Calculated properties

La5AgSi3 in P-62m; r²SCAN; mean Bader basin volume (La) 24.7 Å³; mean Bader basin volume (Ag) 25.8 Å³; mean Bader basin volume (Si) 34.1 Å³
Ru2GeAs in Pmc21; r²SCAN; mean Bader basin volume (Ru) 15.5 Å³; mean Bader basin volume (Ge) 13.2 Å³; mean Bader basin volume (As) 15.0 Å³
La5Ru2In in I4/mcm; r²SCAN; mean Bader basin volume (La) 26.8 Å³; mean Bader basin volume (Ru) 28.0 Å³; mean Bader basin volume (In) 43.7 Å³
tetragonal Th1 Zn4 in I4/mmm, no. 139; r²SCAN; mean Bader basin volume (Th) 24.1 Å³; mean Bader basin volume (Zn) 17.1 Å³
rhombohedral Ca1 O8 Rh3 Sr2 in R3m, no. 160; r²SCAN; mean Bader basin volume (Sr) 17.7 Å³; mean Bader basin volume (Ca) 14.6 Å³; mean Bader basin volume (Rh) 12.8 Å³; mean Bader basin volume (O) 13.4 Å³
YRuSb in Pnma; r²SCAN; mean Bader basin volume (Y) 15.6 Å³; mean Bader basin volume (Ru) 22.4 Å³; mean Bader basin volume (Sb) 25.3 Å³
K2La2IrO7 in R-3c; r²SCAN; mean Bader basin volume (K) 17.9 Å³; mean Bader basin volume (La) 18.5 Å³; mean Bader basin volume (Ir) 10.3 Å³; mean Bader basin volume (O) 14.1 Å³
monoclinic Au1 Ba2 Ge1 Pd6 in C2/m, no. 12; r²SCAN; mean Bader basin volume (Ba) 26.2 Å³; mean Bader basin volume (Pd) 21.2 Å³; mean Bader basin volume (Au) 25.2 Å³; mean Bader basin volume (Ge) 16.6 Å³
rhombohedral Ga1 I2 in R3c, no. 161; r²SCAN+rVV10; mean Bader basin volume (Ga) 19.8 Å³; mean Bader basin volume (I) 47.3 Å³
tetragonal Ag2 La2 Sn1 in P4/mbm, no. 127; r²SCAN; mean Bader basin volume (La) 24.6 Å³; mean Bader basin volume (Ag) 25.5 Å³; mean Bader basin volume (Sn) 34.5 Å³
tetragonal Ba1 Sn2 Zn2 in I4/mmm, no. 139; r²SCAN; mean Bader basin volume (Ba) 28.1 Å³; mean Bader basin volume (Zn) 19.8 Å³; mean Bader basin volume (Sn) 31.1 Å³
cubic Ag1 In7 in Fm3̄m, no. 225; r²SCAN; mean Bader basin volume (Ag) 23.5 Å³; mean Bader basin volume (In) 25.2 Å³
trigonal Hg1 O6 Pd1 Te1 in P3̄1c, no. 163; r²SCAN; mean Bader basin volume (Hg) 17.9 Å³; mean Bader basin volume (Pd) 11.0 Å³; mean Bader basin volume (Te) 8.8 Å³; mean Bader basin volume (O) 13.0 Å³
triclinic Au1 Cl8 Hg2 K1 in P1̄, no. 2; r²SCAN+rVV10; mean Bader basin volume (K) 22.2 Å³; mean Bader basin volume (Hg) 24.5 Å³; mean Bader basin volume (Au) 19.6 Å³; mean Bader basin volume (Cl) 30.1 Å³
monoclinic Ag2 Mn1 S3 in Cc, no. 9; r²SCAN; mean Bader basin volume (Ag) 20.9 Å³; mean Bader basin volume (Mn) 12.0 Å³; mean Bader basin volume (S) 25.3 Å³
orthorhombic H9 K1 Re1 Sr1 in Pnma, no. 62; r²SCAN; mean Bader basin volume (K) 20.5 Å³; mean Bader basin volume (Sr) 18.8 Å³; mean Bader basin volume (Re) 13.6 Å³; mean Bader basin volume (H) 8.5 Å³
orthorhombic Ge1 Se1 Te1 in Pmm2, no. 25; r²SCAN+rVV10; mean Bader basin volume (Ge) 18.3 Å³; mean Bader basin volume (Te) 36.0 Å³; mean Bader basin volume (Se) 31.5 Å³
rhombohedral double perovskite Sr₂CrOsO₆; r²SCAN+U; mean Bader basin volume (Sr) 15.3 Å³; mean Bader basin volume (Cr) 7.3 Å³; mean Bader basin volume (Os) 10.3 Å³; mean Bader basin volume (O) 11.8 Å³
orthorhombic Ba2 Cu1 Te5 Zr1 in Cmc2₁, no. 36; r²SCAN+rVV10; mean Bader basin volume (Ba) 27.4 Å³; mean Bader basin volume (Cu) 16.1 Å³; mean Bader basin volume (Zr) 15.5 Å³; mean Bader basin volume (Te) 41.6 Å³
tetragonal Cs2 Hg1 Te2 in I4/mmm, no. 139; r²SCAN+rVV10; mean Bader basin volume (Cs) 43.5 Å³; mean Bader basin volume (Hg) 41.9 Å³; mean Bader basin volume (Te) 60.5 Å³
orthorhombic Ba1 Ce2 N5 Np1 in Immm, no. 71; r²SCAN; mean Bader basin volume (Ba) 25.2 Å³; mean Bader basin volume (Ce) 18.1 Å³; mean Bader basin volume (Np) 14.3 Å³; mean Bader basin volume (N) 15.0 Å³
orthorhombic Cs2 Hg1 Se8 Sn3 in P2₁2₁2₁, no. 19; r²SCAN+rVV10; mean Bader basin volume (Cs) 40.7 Å³; mean Bader basin volume (Hg) 26.5 Å³; mean Bader basin volume (Sn) 20.7 Å³; mean Bader basin volume (Se) 37.1 Å³
monoclinic B1 Se2 Th3 in C2/m, no. 12; r²SCAN+rVV10; mean Bader basin volume (Th) 23.9 Å³; mean Bader basin volume (B) 20.9 Å³; mean Bader basin volume (Se) 28.9 Å³
BaAs2Te2Se6 in P-1; r²SCAN+rVV10; mean Bader basin volume (Ba) 28.4 Å³; mean Bader basin volume (As) 22.5 Å³; mean Bader basin volume (Te) 28.7 Å³; mean Bader basin volume (Se) 33.4 Å³